First-principles data

* In5PtNi2 [R-3m, rhombohedral]: DFT-r2SCAN energy of formation -0.3 eV/atom
* NbS (niobium(II) sulfide) [P-6m2, hexagonal]: DFT-r2SCAN energy of formation -1.1 eV/atom
* Ti3Ba4GeO12 [Amm2, orthorhombic], spin-restricted: r2SCAN+rVV10 energy of formation -3.2 eV/atom
* MgNa2GeS4 [I-42m, tetragonal]: DFT-r2SCAN energy of formation -1.1 eV/atom
* Al2IrHf6 [P-62m, hexagonal]: DFT-r2SCAN energy of formation -0.5 eV/atom
* Hf2CTe [P6_3/mmc, hexagonal]: DFT-r2SCAN energy of formation -0.9 eV/atom
* GaGeSe [P-3m1, trigonal]: r2SCAN+rVV10 energy of formation -0.4 eV/atom
* La5TlTe8 [I-4, tetragonal]: DFT-r2SCAN energy of formation -1.7 eV/atom
* Ru2Mg4Y3 [I4/mmm, tetragonal]: DFT-PBEsol energy of formation -0.2 eV/atom
* IrTeI [P2_1/m, monoclinic]: r2SCAN+rVV10 energy of formation -0.2 eV/atom
* Sc2CCl2 [R-3m, rhombohedral]: vdW-DF3-opt2 energy of formation -1.8 eV/atom
* RbAsH2 [Pc, monoclinic]: DFT-PBEsol energy of formation -0.2 eV/atom